| Crystal | Symmetry | System | Method | Remark | Result | expt. |
|---|---|---|---|---|---|---|
| Sr6ZrSe8 | Fm-3m | - | DFT-PBEsol | - | cell volume per atom 31 Å³ per atom | - |
| CaMg2Cu3 | P4/mmm | - | PET-OMat-S (machine-learned potential) | - | Hill-averaged shear modulus GH 23.39 GPa; VRH Young's modulus 61.31 GPa; elastic constant C11 65.11 GPa; elastic constant C12 47.38 GPa; elastic constant C13 43.79 GPa; elastic constant C33 88.79 GPa | - |
| A15 V3Pt | Pm-3n | [110] axis strained uniaxially by -0.75% | CHGNet 0.3.0 (machine-learned potential) | - | E_strain -0.042 meV/atom; stress along the uniaxial loading direction (positive for tension) -0.091 GPa | - |
| InYO2 | R-3m | - | DFT-HSE06 | - | E_form -1.7 eV per atom | - |
| MgPd5 | Cmmm | pressure: 4.5 GPa | EAM (force field) | without LO-TO splitting | ω_max(Γ) 367 cm⁻¹ | - |
| cubic SrSi2 | - | - | DFT-r2SCAN | - | theoretical density 3.415 g/cm^3; mean nearest-neighbour (NN) spacing 2.682 Å; unit cell dimension a 6.539 Å; Sr-site bond length averaged over the 8 nearest neighbours 3.289 Å | density = 3.35 g/cm³ (cubic), a = 6.54 Å (SrSi2 type) |
| K2ThBr6 | P-31m | [11-20] axis strained uniaxially by -2% | HSE06+D3(BJ) | without LO-TO splitting | ω_max(Γ) 181 cm⁻¹ | - |
| HfZr2Rh6Ga3 | Immm | pressure: 2.5 GPa | DFT-r2SCAN | - | unit cell dimension a 4.200 Å; length of lattice vector b 6.921 Å; unit-cell edge length c 12.59 Å; theoretical density 10.78 g/cm^3; mean nearest-neighbour (NN) spacing 2.711 Å; minimum first-shell coordination distance d_min of Ga 2.707 Å | - |
| ZrS3 | P21/m | [010] axis strained uniaxially by +3% | r²SCAN+D3(BJ) | - | maximum first-shell Zr–neighbour separation r_max 2.716 Å; mean ε_trans -0.777 % | - |
| Mn2Co3Al | Cmmm | +2.25% biaxial strain in the (100) plane | DFT-PBEsol | - | lowest q = 0 optical phonon frequency ν_opt (minus sign if imaginary) 145.6 cm⁻¹ | - |
| SrZrO2Se | P4mm | - | PET-OMAD-S (machine-learned potential) | - | bulk modulus B 90 GPa | - |
| ordered PbGe0.5Sn0.5 | R-3m | - | r²SCAN+SOC | - | DOS within ~0.2 eV of EF 0.154 states/eV per atom | - |